Calculated properties

Compound & System & Method & Remark & Vertical level above valence band of β-Ga2O3 (charge 0 to -1) [eV] & Relaxation energy after the vertical transition (charge 0 to -1) [eV] & Vertical level above valence band of β-Ga2O3 (charge -1 to 0) [eV] & Relaxation energy after the vertical transition (charge -1 to 0) [eV] & Mass-weighted displacement ΔQ between the charge states (0/-1) [amu^½ Å] \\
\hline
interstitial H near the interface of non-crystalline SiO2 on β-Ga2O3(010) & 1.6 Å into the amorphous SiO2 from interface 2, bonded to 1 O at charge +1, bonded to 1 Ga at charge -1 & HSE06 & one site in one model; a metastable level; includes a wider rearrangement of the stack; the H stays a proton, with its electrons on the stack's own atoms; its depth differs with its charge; this method missed its lab check; includes rebonding & 5.08 & 2.70 & 0.58 & 1.81 & 15.4 \\